1. Fe4Pd3Ni (I4/mmm): PBEsol calculated energy gap 0.00 eV
2. HfSn3O8 (P2), N-for-O substitution (NO) (site 4 of 4), 1 in 16: PBE0 calculated largest Eg near the Fermi energy 4.001 eV, calculated highest occupied to lowest unoccupied eigenvalue gap 4.001 eV, M_tot per cell 1 Bohr magnetons, largest single-site spin moment (m_max) 0.775 Bohr magnetons